{"compound": "NaEuAg₂In₄", "space_group": "Amm2", "method": "DFT-r2SCAN", "saturation magnetisation μ_0M_s [T]": 0.43, "spin polarization at E_F [%]": 15}